Computed values

Compound	Symmetry	Theory	Elastic constant C44 [GPa]	Poisson's ratio (Hill average)	Longitudinal speed of sound in a polycrystal [km/s]	Transverse speed of sound in a polycrystal [km/s]	Elastic Debye temperature [K]
La₂CrNiO₆	R-3	PET-OMat-S (machine-learned potential)	54.34	0.315	6.004	3.122	453.5
NbPdGe	I4/mmm	MACE-MPA-0 (machine-learned potential)	47.84	0.356	5.229	2.471	327.2
Ga₃AlP₂Bi₂	R3m	PET-OMat-S (machine-learned potential)	23.49	0.292	3.777	2.046	226.7
Pd₂PtCu	P4/mmm	EAM (force field)	84.03	0.354	4.291	2.038	282.9
stannite BeCu₂SnS₄	-	PET-OMAD-S (machine-learned potential)	46.12	0.317	5.316	2.754	350.8
ZrSnS₄	I-4	PET-OMat-S (machine-learned potential)	8.36	0.237	2.425	1.423	148.3
SrSn₅	P6/mmm	MACE-MPA-0 (machine-learned potential)	16.82	0.322	2.943	1.507	163.7
Y₂In₂Se	R-3m	PET-OMat-S (machine-learned potential)	41.63	0.258	4.048	2.312	257.1